DFT results

Calculations on a (101̄1) slab of rhombohedral GeSb₂Se₂Te₂ (R3̄m) (film thickness 7.1 Å) with DFT (LDA) yield a surface energy of 0.4 J/m². Calculations on a (112̄0) slab of trigonal InGa₂AsSb₂ (P3m1) (film thickness 8.8 Å) with DFT-PBE yield a surface energy of 0.3 J/m². With DFT-PBEsol, we obtain for a (010) slab of orthorhombic PtNiGeSi (Pmc2₁) (film thickness 11.8 Å) a surface energy of 2.1 J/m². With PET-OMAD-S (machine-learned potential), we obtain for the (100) surface of Nb4CN2 (I4/mmm) (8.9 Å film) a surface energy of 1.6 J/m². With vdW-DF2, we obtain for a (100) slab of monoclinic MgPb (C2/m) (film thickness 16.4 Å) (remark: doubtful: it includes the strain energy of another functional's geometry) a surface energy of 0.3 J/m². Calculations on a (112̄0) slab of rhombohedral ScZnInO₄ (R3m) (film thickness 8.6 Å) with SevenNet-l3i5+D3(BJ) (machine-learned potential) yield a surface energy of 1.3 J/m². Calculations on a (010) slab of orthorhombic PbGeSSe (Pmn2₁) (film thickness 11.5 Å) with MS2 (remark: doubtful: it includes the strain energy of another functional's geometry) yield a surface energy of 0.1 J/m². Calculations on a (100) slab of monoclinic GaAlS₃ (C2/m) (film thickness 7.6 Å) with PET-MAD-S 1.6 (machine-learned potential) yield a surface energy of 0.2 J/m².